Computed values

Si (Fd-3m), recoiling Si atom, bonded to 4 Si, 144-atom cell at 0 K, kicked along [1 0.47 0.85], 16° from pointing at a bonded neighbour, on a line that passes 0.7 Å from the Si atom 2.3 Å ahead, one trajectory after a recoil of 14.3 eV | r2SCAN molecular dynamics (remark: from the last frame, without relaxing) | number of surviving Si vacancies: 1 | final count of defect atoms (interstitials + shifted atoms + antisites): 1 | number of same-species replacements: 1 | distance between the initial and final positions of the primary knock-on atom (PKA): 0.1 Å